Computed values

Formula	Functional	Remark	Thermodynamic energy threshold E_thr at 0 K [eV]
the gas-phase dissociative electron attachment e⁻ + SiF(OH)2 → SiF(OH) + OH⁻	r²SCAN-D4//ωB97X-D3(BJ)	not checked against measurements	1.99